- amorphous InGaZnO4 (a-InGaZnO4), Zn atom (bonded to 4 O; 3.95 Å from the defect) at interstitial H (charge -1; as a hydroxyl; nearest metals Zn at 2.2 Å, Zn at 2.4 Å, In at 2.8 Å, Ga at 2.9 Å and Zn at 3.1 Å): HSE06 on r²SCAN geometries (remark: such values missed their lab check; a learned potential made the glass; metals trap two of the electrons, and in HSE06 such forms are almost never as stable as charge +1; includes a lasting rearrangement of the glass) ⁶⁷Zn C_Q 31.2 MHz
- a-SiO2 with 4.1 OH/nm², reaction O-SiH(NMe2)2* → O-SiH2(NMe2)* + MeN=CH2 (β-hydride elimination; following O-H* + SiH(NMe2)3 → O-SiH(NMe2)2* + HNMe2; the grafted Si is bonded to one O of the surface), 1.45 nm² cell: r²SCAN+rVV10 (remark: one patch of a glass that a learned potential made) R(Si-H) in the transition-state geometry, new bond 1.78 Å, R(C-H) in the transition-state geometry, bond broken 1.24 Å, R(Si-N) in the transition-state geometry, bond broken 2.38 Å, lower bound on the imaginary mode frequency at the first-order saddle point 318 1/cm